Computed values

one Al atom on free-standing monolayer 1T-TiS2 with two S vacancies, one in each face and as close as they can be, where it lands, in a periodic sheet of 46 atoms; r²SCAN+rVV10; electron work function at the surface on the atom's side: 5.29 eV
zinc-blende InP [F-43m], Co on In's site, charge -1, 3 unpaired electrons, no free-carrier scattering, 1e20 defects/cm³; PBEsol (partly with r²SCAN force constants) + T-matrix and Boltzmann transport (remark: the same calculation in r2SCAN missed its lab check on dopants that give free carriers; the defect's scattering is probably a little low; leaves out scattering by the defect's spin or reorientation); mode-averaged phonon-defect scattering rate at ν = 0.5 THz: 0.029 ns⁻¹; mode-averaged phonon-defect scattering rate at ν = 1 THz: 0.86 ns⁻¹; mode-averaged phonon-defect scattering rate at ν = 1.5 THz: 10 ns⁻¹; mode-averaged phonon-defect scattering rate at ν = 2 THz: 45 ns⁻¹; mode-averaged phonon-defect scattering rate at ν = 3 THz: 100 ns⁻¹
gaseous 2-C4F6⁺, doublet, cation of: hexafluoro-2-butyne; ωB97X-D3(BJ); zero-point energy correction: 1.041 eV
NiSi [Pnma], off-center O on Si's site; r2SCAN meta-GGA; relaxation volume V_rel calculated with a supercell of 192 lattice sites: -0.6 Å³; nearest defect atom–Si distance: 1.71 Å; distance of the O defect atom from the centre of its site: 0.81 Å; Q_Bader(O), defect atom: -1.35 e
SiH4 adsorbed on Ir(111) precovered with 13.6 F per nm², 1.03 nm² cell; r²SCAN+rVV10//rev-vdW-DF2 (remark: the same calculation in rev-vdW-DF2 missed its lab check on clean surfaces; an adsorbed state may be short-lived; it may split as it lands); adsorption energy ΔE_ads (exothermic negative): -1.65 eV
4H-silicon carbide, substitutional zinc impurity at the silicon site (ZnSi), in its lowest form at each charge; r2SCAN meta-GGA (remark: not checked against measurements); relaxation volume of the defect with charge -1, electron chemical potential at the VBM: 5.0 Å³; defect relaxation volume in charge state -1 at EF = E_CBM: 4.6 Å³; strain derivative of the defect formation energy, dE_f/dε, for biaxial tension in the (001) plane, q = -1, EF at the VBM: -67 meV/%; minimum ∂E_form/∂ε over orientations, uniaxial tension along [100] with lateral relaxation, charge state -1, Fermi level at Ev: -67 meV/%; upper limit over orientations of the formation energy vs. tensile strain slope, uniaxial stress along [100], charge -1, Fermi energy at the valence band edge: -7 meV/%
alpha-quartz SiO2 [P3221], B on Si's site next to P on Si's site, charge 0, C1 symmetry; RPBE at r²SCAN's lattice; average distance between the defect B atom and 3 neighboring O atoms: 1.389 Å; smallest bond length r(P–O) at the defect centre: 1.478 Å
oxygen vacancy (V_O) in amorphous indium gallium zinc oxide with In:Ga:Zn = 5:1:3; HISS (remark: a learned potential made the glass; not checked against measurements; some of its traps are shallow in r2SCAN, and may ionise in a larger cell); sample-to-sample standard deviation of the +2/0 charge-state transition level, between the ground-state sites of each charge: 0.15 eV
β-Si3N4(0001) with 6.0 NH2 and 6.0 NH per nm², band of the C-C stretch of CH bonded to two C and Hf (mixed with the bend of CH bonded to two C and Hf; C-C stretch of CH3 bonded to C; the 3rd highest in wavenumber of 3 such; one mode per cell) at the reacting site after the step N-H* + Hf(MeCp)2Me(OMe) → N-Hf(MeCp)2(OMe)* + CH4, 1.5 nm² cell; rev-vdW-DF2 (remark: the product may have lower forms); average bond length for the stretching mode: 1.421 Å
Lu5Sn3 intermetallic [P6_3/mcm], r2SCAN structure; r2SCAN meta-GGA; Sharvin conductance per unit area through the (0001) plane: 0.217 ×10¹⁵ S/m²; Sharvin conductance per unit area through the (10-10) plane: 0.176 ×10¹⁵ S/m²; Sharvin conductance per unit area through the (11-20) plane: 0.178 ×10¹⁵ S/m²; Sharvin conductance per unit area through the (10-11) plane: 0.206 ×10¹⁵ S/m²
clean Cu(111) surface, tetrakis(dimethylamido)hafnium adsorbed on a full inhibitor layer of butylamine (bound by BuNH2 → C4H10N* + ½ H2; 6.1 per nm²), less one molecule per cell,, 1.48 nm² cell; transition-state theory on optB88-vdW//r²SCAN+rVV10 (remark: not checked against measurements; with estimated vibrations); log10 k_des (k_des in s⁻¹) for desorption of the intact molecule at 150 °C: 10.1; log10 k_des (k_des in s⁻¹) for desorption of the intact molecule at 250 °C: 11.9; log10 k_des (k_des in s⁻¹) for desorption of the intact molecule at 350 °C: 13.0
a-InGaZnO (In:Ga:Zn = 2:1:3), O atom (bonded to 3 In and 1 Zn; 3.33 Å from the defect) at an O vacancy (charge +2; the missing O was bonded to 2 In and 2 Zn; nearest metals Zn at 2.5 Å, Zn at 2.5 Å, In at 2.5 Å, In at 3.0 Å and Zn at 3.1 Å); r2SCAN meta-GGA (remark: not checked against measurements; a learned potential made the glass; without the cell's charged background, about 0.2 eV higher per unit of positive charge; with the core hole its sign may differ); O 1s binding energy shift in the initial-state approximation, relative to the O mean in the pristine film: -0.05 eV; change in the atom's initial-state O 1s binding energy on introducing the defect: 0.08 eV